First-principles data

Within r²SCAN, the V_Au⁰ defect (next to 3 Ba and 6 Mg) in Ba3Mg4Au4 intermetallic [Immm] (33-atom cell) is found to have an average DOS within approximately ±0.4 eV of the Fermi level of 0.559 states/eV per atom.

Within r²SCAN, rocksalt lutetium monosulfide [Fm-3m] is found to have a lattice parameter a of 5.360 Å, a ρ_calc of 8.928 g/cm3, an average nearest-neighbor distance ⟨d_NN⟩ of 2.680 Å and a mean S–neighbor distance (6 nearest neighbors) of 2.680 Å. Experimentally, LuS (Fm-3m) has a = 5.35 Å (cubic).

TaWCo4 intermetallic [P6_3mc] was studied in PBEsol, where its minimum optical phonon frequency ω_min at the Γ point (imaginary modes negative) equals 46.01 cm-1.

The (100) surface plane of CaPdPtGe2 (calcium palladium platinum germanide) [I-4m2] (6.4 Å film) was studied in HSE12s+SOC (remark: doubtful: it includes the strain energy of another functional's geometry), where its specific surface energy equals 0.96 J/m².